Hf2ZrSe5S (Cm, monoclinic); r²SCAN (remark: doubtful: it includes the strain energy of another functional's geometry); mixing enthalpy with respect to P-31m ZrHf2Se6 and P-31m ZrHf2S6 0.668 meV/atom
Hf2ZrSe3S3 (Cm, monoclinic); rMS-RPBEl (remark: doubtful: it includes the strain energy of another functional's geometry); mixing enthalpy with respect to P-31m ZrHf2Se6 and P-31m ZrHf2S6 -0.426 meV/atom